Simulation summary

PBE0-D3(BJ)/SMD//B3LYP-D4 gives the aqueous oxidation of the Si-Si bond of SiH2(OH)-SiH3 (a cluster model of silicon) by H2SO5 (3 further explicit waters, etchant at 1 mol/L, its parts already together, multistep oxidation) (remark: this method missed its lab check) a Gibbs energy of the reactant complex relative to the separated reactants (25 °C) of 11.3 kJ/mol, a Gibbs energy of the first transition state relative to the separated reactants (Si-O forms and H transfer, 25 °C) of 59.6 kJ/mol, a Gibbs energy of the intermediate relative to the separated reactants (adduct, 25 °C) of 46.5 kJ/mol, a Gibbs energy of the second transition state relative to the separated reactants (Si-O forms, Si-Si breaks, O-O breaks and 2 H transfers, 25 °C) of 71.8 kJ/mol and a Gibbs energy of the product complex relative to the separated reactants (25 °C) of -505.2 kJ/mol. r²SCAN-D4/SMD//B3LYP-D4 gives the GeH2(OH)-SiH3 + H2SO5 reaction in water (Ge–Si bond oxidation, cluster model of SiGe) (3 further explicit waters, etchant at 1 mol/L, its parts already together, multistep oxidation) (remark: this method missed its lab check) a Gibbs energy of the reactant complex relative to the separated reactants (25 °C) of 10.1 kJ/mol, a Gibbs energy of the intermediate relative to the separated reactants (with the bond whole, 25 °C) of 66.8 kJ/mol, a Gibbs energy of the second transition state relative to the separated reactants (Ge-O forms, Ge-Si breaks, O-O breaks and H transfer, 25 °C) of 63.0 kJ/mol and a Gibbs energy of the product complex relative to the separated reactants (25 °C) of -437.9 kJ/mol. ωB97M-V/SMD//B3LYP-D4 gives the aqueous-phase attack of the H2F3⁻ ion that cleaves the Si–N bond of Si(NHSiH3)(OH)2-NHSiH3 (a cluster representing silicon nitride) (3 further explicit waters, etchant at 1 mol/L, associative path) (remark: this method missed its lab check) a Gibbs energy of the reactant complex relative to the separated reactants (25 °C) of 11.9 kJ/mol, a Gibbs energy of the first transition state relative to the separated reactants (Si-F forms and H transfer, 25 °C) of 50.4 kJ/mol, a Gibbs energy of the intermediate relative to the separated reactants (adduct, 25 °C) of -13.8 kJ/mol, a Gibbs energy of the second transition state relative to the separated reactants (Si-N breaks, 25 °C) of -6.2 kJ/mol and a Gibbs energy of the product complex relative to the separated reactants (25 °C) of -54.6 kJ/mol. ωB97M-V/SMD//B3LYP-D4 predicts that the aqueous cleavage of the Si-N bond of Si(NH2)2(OH)-NH2 (a cluster model of silicon nitride) by HF2⁻ with NH4⁺ (3 further explicit waters, etchant at 1 mol/L, its parts already together, associative path) (remark: this method missed its lab check) has a Gibbs energy of the reactant complex relative to the separated reactants (25 °C) of -4.0 kJ/mol, a Gibbs energy of the first transition state relative to the separated reactants (Si-F forms, 25 °C) of 17.1 kJ/mol, a Gibbs energy of the intermediate relative to the separated reactants (adduct, 25 °C) of -36.3 kJ/mol, a Gibbs energy of the second transition state relative to the separated reactants (Si-N breaks, 25 °C) of -18.2 kJ/mol and a Gibbs energy of the product complex relative to the separated reactants (25 °C) of -105.9 kJ/mol.